DFT results

When an O atom (bonded to 1 In and 2 Ga; 3.68 Å from the defect) at an O vacancy (charge +2; the missing O was bonded to 2 In, 1 Ga and 1 Zn; nearest metals In at 2.3 Å, Zn at 2.3 Å, In at 2.9 Å, Ga at 2.9 Å and Ga at 3.4 Å) in amorphous phase of In-Ga-Zn-O with 2:3:1 cation stoichiometry is calculated with DFT-r2SCAN (remark: not checked against measurements; a learned potential made the glass; without the cell's charged background, about 0.2 eV higher per unit of positive charge; with the core hole its sign may differ), the initial-state O 1s binding-energy shift (relative to its element's mean in the defect-free film) is 0.18 eV and the initial-state O 1s binding-energy shift (relative to the same atom without the defect) is 0.52 eV.
When an O atom (bonded to 3 In and 1 Ga; 3.52 Å from the defect) at interstitial H (charge +1; as a hydroxyl; nearest metals In at 2.4 Å, In at 2.4 Å, In at 2.8 Å, In at 2.9 Å and In at 2.9 Å) in In-Ga-O in the amorphous phase (In:Ga at. ratio 3:1) is calculated with HSE06 on r2SCAN geometries (remark: such values missed their lab check; a learned potential made the glass), the quadrupole coupling C_Q of ¹⁷O is 2.98 MHz.
When gaseous Mo(CO)5(thf) (name: pentacarbonyl(tetrahydrofuran)molybdenum) is calculated with ωB97M-V//ωB97X-D3(BJ), the C 2p share of the extra electron's orbital in the fragmented anion is 45 %, the Mo 4d share of the extra electron's orbital in the fragmented anion is 21 %, the O 2p share of the extra electron's orbital in the fragmented anion is 19 %, the share of the extra electron's orbital in the fragmented anion that lies outside the free atoms' occupied shells is 8 % and the root-mean-square radius of the extra electron's orbital in the fragmented anion is 2.2 Å.
When Se on P's site next to interstitial H in zinc-blende InP in F-43m (charge 0, C3v symmetry, atom: the defect's H, with 1 In as neighbours) is calculated with DFT-r2SCAN, the on-site force constant (stiffest axis, with all other atoms held) is 6.49 eV/Å², the on-site force constant (middle axis, with all other atoms held) is 1.79 eV/Å², the on-site force constant (softest axis, with all other atoms held) is 1.77 eV/Å² and the harmonic zero-point energy with H less that with D is 49 meV.
When the gas-phase dissociative electron attachment e⁻ + SeMe(NiPr2) → SeMe⁻ + NiPr2 is calculated with ωB97M-V//ωB97X-D3(BJ) (remark: not checked against measurements), the thermochemical threshold energy at 0 K is 0.28 eV.
When polar orthorhombic (Pca21) HfO2 with La on 12.5% of the cation sites and F on 6.25% of the anion sites (stress-free, one quasi-random Hf28La4O60F4 cell, single domain, axis 1 the long one and 3 along the polarization as counted from fluorite) is calculated with DFT-PBEsol (remark: not checked against measurements), the elastic constant C11 is 329 GPa, the elastic constant C22 is 344 GPa, the elastic constant C33 is 356 GPa, the elastic constant C23 is 134 GPa, the elastic constant C13 is 117 GPa and the elastic constant C12 is 133 GPa.
When a surface Si atom (bonded to 2 Si and Ge, and to O of the adsorbate; 0.7 Å below the adsorbate-free surface's top heavy atom) beside intact adsorbed H2O on adsorbate-free (100) surface of Si₀.₅Ge₀.₅ with p(2×2)-ordered tilted dimers (adsorbed at a surface density of 0.82 × 10¹⁴ per cm²) is calculated with r2SCAN on r2SCAN+rVV10 geometries (remark: one random arrangement of the alloy), the Bader charge of Si (ground state) is 0.19 e and the Bader charge of Si (with the core hole, counting its charge) is -0.49 e.
We ran TASK on r2SCAN geometries on Ta-substituted rutile GeO₂ (P42/mnm) ([Ta] = 7.5×10²⁰ cm⁻³, 2.08% of Ge sites) (neutral dopants on a regular lattice, r2SCAN cell of the dopant-free crystal, SOC off) (remark: not checked against measurements) and found that its dopant scattering potential for electrons (rms matrix element times cell volume, between states 0.62 Å⁻¹ apart and 1.07 eV from the band edge) is 22 eV Å³.
We ran DFT-r2SCAN on Sr on Hf's site in a stack of monoclinic HfO2(010) between Mo(110) electrodes with 5.6 more O per nm² (2.9 Å from the electrode's outer plane at interface 1, at a site bonded to 7 O, 9.4×10¹³ per cm²) (remark: one site in one model) and found that its number of Bader electrons that the electrode gains from the defect is -0.84, its length of the Sr atom's shortest bond, to O is 2.330 Å and its Bader charge of the Sr atom is 1.57 e.
We ran r2SCAN+rVV10 on a monolayer of GeTe isostructural with SnS (polar input structure, geometry optimized) (remark: not checked against measurements) and found that its valence band maximum relative to the vacuum above (at 0.78 of the way from Γ to X) is -4.266 eV and its conduction band minimum relative to the vacuum above (at 0.80 of the way from Γ to Y) is -3.336 eV.
When the gas-phase ligand exchange ScCp2Cl + AlH3 → ScHCpCl + AlH2Cp is calculated with PW6B95-D3(BJ)//ωB97X-D3(BJ) (remark: not checked against measurements), the reaction enthalpy at 298 K is 131.9 kJ/mol.
When a Zn atom (bonded to 4 O at 1.92 to 2.03 Å) in amorphous Ga-Zn oxide (Ga:Zn = 1:5) (defect-free, quenched sample 6) is calculated with DFT-r2SCAN (remark: such values missed their lab check; a learned potential made the glass), the quadrupole coupling C_Q of ⁶⁷Zn is 11.0 MHz and the field-gradient asymmetry η is 0.74.
We ran TASK on (N_O + H) near the a-SiO₂/a-InGaZnO₄ interface (model 2) (at a depth of 6.4 Å in amorphous InGaZnO₄ from interface 1) (remark: one site in one model; one charge is only metastable; the glass itself may hold the carrier; the same calculation in HSE06 missed its lab check) and found that its transition level above valence band of amorphous InGaZnO4 (+2/+1) is -0.40 eV.
When the aqueous cleavage of the Ge-O bond of Ge(OH)F2-OSiH3 (a cluster model of SiGe's oxide) by HF (3 further explicit waters, etchant at 1 mol/L, associative path) is calculated with LC-ωPBE-D3(BJ)/SMD//B3LYP-D4 (remark: this method missed its lab check; another path, with a much lower barrier, may be taken instead), the Gibbs energy barrier at 25 °C (largest rise from the reactants or any minimum reached first) is 39.4 kJ/mol and the log10 of the Eyring rate per bond in s⁻¹ (25 °C, 1 mol/L of etchant) is 5.9.
We ran harmonic transition-state theory on r2SCAN+rVV10//rev-vdW-DF2 on the reaction Ir(hfac)(CO)2* + O* → Ir(hfac)(CO)* + CO2* on Ir(211) (hfac: hexafluoroacetylacetonate) (remark: the same calculation in rev-vdW-DF2 missed its lab check on barriers; only an estimate, as no saddle converged) and found that its log10 of the forward rate constant in s⁻¹ (200 °C, per site at unit coverages) is -7.3, its log10 of the forward rate constant in s⁻¹ (300 °C, per site at unit coverages) is -3.7, its log10 of the forward rate constant in s⁻¹ (400 °C, per site at unit coverages) is -1.2 and its log10 of the backward rate constant in s⁻¹ (300 °C, per site at unit coverages) is 1.3.
When a slab model of the tetragonal Hf₀.₅Zr₀.₅O₂ (101) surface (P42/nmc, free-standing, 6 cation layers) (indexed on a 3.6 × 3.6 × 5.2 Å cell, Hf and Zr in alternate planes, bare, doped with 1 Y for Hf and 1 interstitial H per 45 Å² cell, dopants in the outermost cation layer) is calculated with one-shot HSE06 on r2SCAN+rVV10 orbitals and geometries (remark: the same calculation in r2SCAN+rVV10 missed its lab check; the doped film is only metastable with the dopants in the middle), the segregation energy from the film's middle (negative if favorable) is -2.250 eV per Y.